DFT results

Calculations on the gas-phase reaction (CH3C5H4)Rh(C6H8) + CH₃SH → Rh(CH₃S)(C6H8) + CH3C5H5 (MeCpH: 1-methylcyclopentadiene, chd: 1,3-cyclohexadiene) with ωB97X-D3(BJ) yield a new Rh–S bond length in the first product of 2.24 Å, a Mayer bond order between the newly bonded Rh and S atoms in the first product of 0.87, a Hirshfeld charge of Rh in the first product of 0.25 e, a H-C distance (new bond, second product) of 1.11 Å and a H-C Mayer BO (bond formed, product 2) of 0.92.